{"compound": "wurtzite GaN", "space_group": "P63mc", "system": "Si on N's site, net spin 1 μB at charge 0 and 0 μB at charge -1", "method": "DD-r2SCAN", "generalized coordinate change ΔQ, charge states 0/-1 [amu^½ Å]": 1.49, "maximum displacement of any atom between the q = 0 and q = -1 geometries [Å]": 0.08}
{"compound": "the gas-phase ion-pair formation e⁻ + HfF4(OMe2) → HfF3(OMe2)⁺ + F⁻ + e⁻", "method": "r2SCAN-D4//ωB97X-D3(BJ)", "remark": "not checked against measurements", "Eth (thermochemical, 0 K) [eV]": 9.34}
{"compound": "H at an interstitial site in amorphous In-Ga oxide (In:Ga = 2:1 at. ratio)", "system": "180-atom model no. 4, EF = E_CBM, chemical potential from ½H2", "method": "DFT-HSE06", "remark": "a learned potential made the glass; the activation energy is too high, to judge by measurements", "formation energy of the most stable site plus percolation barrier for migration, charge +1 [eV]": 0.11}
{"compound": "Ni(PF3)4* on Al/Ni-terminated NiAl(110) precovered with 12.2 Al*/nm²", "system": "1.64 nm² of surface per periodic cell", "method": "optB88-vdW//rev-vdW-DF2", "remark": "the same calculation in rev-vdW-DF2 missed its lab check on clean surfaces", "binding energy to the surface (negative if bound) [eV]": -0.65, "adsorption energy difference from the bare surface (positive if weaker) [eV]": -0.02}